Pb₈S₃Se₃Te₂ (#6), neutral selenium-site vacancy (V(Se)) (site 1 of 3), 32-atom cell, from the pure elements by LDA (remark: doubtful: it includes the strain energy of another functional's geometry) -> formation energy 2.33 eV
CaPd6In6 (C2/m), neutral Pd-on-In antisite (14-fold site), 26-atom cell, from the pure elements by HSE06 (remark: doubtful: it includes the strain energy of another functional's geometry) -> formation energy 0.43 eV
intermetallic MgLa₂Pd₂ (#127), neutral interstitial oxygen atom (Oᵢ), 30-atom cell, from the pure elements by HSE06 (remark: doubtful: it includes the strain energy of another functional's geometry) -> formation energy -4.70 eV
Hf2VSnS8 (P2/m), neutral Hf vacancy, 36-atom cell, from the pure elements by optPBE-vdW (remark: doubtful: it includes the strain energy of another functional's geometry) -> formation energy 6.84 eV